Calculated properties

optB88-vdW predicts that a neutral Pd-on-Mg antisite (PdMg) in BiMg2Pd (P4/mmm) (32-atom cell) has a N(E) within ~0.4 eV of EF of 0.348 states/eV per atom. r2SCAN meta-GGA predicts that the (100) facet of F3HMgRb2 (Immm) (4.0 Å film) has an ionization potential of 4.60 eV. r²SCAN+D4 predicts that the neutral C interstitial (C_i) in AlB2-type B2U (36-atom cell) has a N(E) within ~0.4 eV of EF of 0.922 states/eV per atom. MACE-MPA-0+D3(BJ) (machine-learned potential) gives Cd2HgMgTe4 (I-4) a bulk modulus of 39 GPa. DFT (PBEsol) gives the neutral O vacancy (Vac_O) (site 2 of 3) in O5V2 (Fdd2) (28-atom cell, O-rich) a defect formation enthalpy ΔHf of 5.16 eV. PET-OMat-S (machine-learned potential) predicts that a substitutional Pd impurity at the Cu site (PdCu) in stannite-type CdCu2S4Sn (1 in 8) has a substitution energy of 0.79 eV. r2SCAN meta-GGA predicts that the neutral O vacancy (VO) in sodalite-type Al6Cd4O12S (46-atom cell) has a calculated largest spacing between adjacent energy levels near the Fermi level of 2.471 eV and a calculated HOMO-LUMO energy gap ΔEHL of 2.471 eV. DFT (PBEsol) gives a (001) surface slab of AgS2Y (about 12 Å thick (on the ordered crystal's own axes), with Te for the outermost S) a mean nearest-neighbor separation of 2.644 angstrom, a thickness excluding van der Waals radii of 11.49 angstrom and a nearest-neighbour distance from a substitution site to the rest of the slab of 2.783 angstrom. HISS gives wurtzite AlAs (P63mc) an electron band mass of 0.29 m0. As measured, AlAs (zincblende, F-43m) has an electron mass of 0.35 m_e (300 K). HSE06 hybrid DFT gives Ge substituting for Al (site 4 of 6) in IrPtNi4Al6 (P1) (1 in 18) a substitution energy of 1.52 eV. r2SCAN meta-GGA predicts that a substitutional Pt impurity at the Si site (PtSi) in CsCl-type RuSi (1 in 16) has a N(E) within ~0.4 eV of EF of 0.235 states/eV per atom. DFT (PBEsol) gives CoMo6Rh (Pm-3) a bulk modulus of 278 GPa.